r2SCAN+rVV10 gives the reaction SiH2(NEt2)2 → SiH(NEt2)2* + H* (SiH2(NEt2)2 = bis(diethylamino)silane) at a full inhibitor layer of butanethiol (bound by BuSH → C4H9* + S* + ½ H2; 2.7 per nm²), less one molecule per cell, on bare tungsten(110) (surface cell area 1.48 nm²) (remark: an unconfirmed saddle) a reacting Si-H distance at the transition state of 2.03 Å, a reacting Si-W distance at the transition state of 2.49 Å and a reacting H-W distance at the transition state of 1.79 Å.
r2SCAN+rVV10 gives the reaction SiH2(NEt2)2 → SiH(NEt2)2* + H* (SiH2(NEt2)2 = bis(diethylamino)silane) at a full inhibitor layer of (dimethylamino)trimethylsilane (bound by SiMe3(NMe2) → SiC5H14N* + ½ H2; 2.0 per nm²), less one molecule per cell, on bare molybdenum(110) (surface cell area 1.54 nm²) a reacting Si-H distance at the transition state of 2.02 Å and a reacting H-Mo distance at the transition state of 1.79 Å.